First-principles data

amorphous 5:1:3 indium-gallium-zinc oxide, O atom (bonded to 3 In and 1 Zn; 3.10 Å from the defect) at an O vacancy holding one H (charge -1; as H on metal; the missing O was bonded to 2 In, 1 Ga and 1 Zn; nearest metals Ga at 1.8 Å, In at 2.1 Å, In at 2.2 Å, Zn at 2.2 Å and In at 3.5 Å); HSE06 on r2SCAN geometries (remark: such values missed their lab check; a learned potential made the glass; it may ionize in a larger cell; metals trap two of the electrons, and in HSE06 such forms are almost never as stable as charge +1); nuclear quadrupole coupling constant C_Q of ¹⁷O: -1.70 MHz
a-InGaO (In:Ga = 1:1), O atom (neighbours Ga at 2.01 Å (which has 5 O), In at 2.16 Å (5 O), In at 2.24 Å (4 O), In at 2.34 Å (6 O); 2.62 Å from the defect) at an O vacancy (charge +2; the missing O was bonded to 2 In and 1 Ga; nearest metals In at 2.3 Å, In at 2.4 Å, Ga at 3.3 Å, In at 3.4 Å and In at 3.6 Å), broadened by 1 eV, energy scale aligned to the experimental peak of ZnO; r2SCAN with a full core hole (remark: such values missed their lab check; a learned potential made the glass); photon energy at which the O K-edge absorption cross section first reaches 0.25 Mb: 531.78 eV; centre of gravity of the oxygen K-edge X-ray absorption spectrum over 528–548 eV: 538.16 eV; 1st peak energy in O K-XANES (of 2 peaks): 533.0 eV; energy of the 2nd of 2 peaks in the O K-edge XANES: 539.2 eV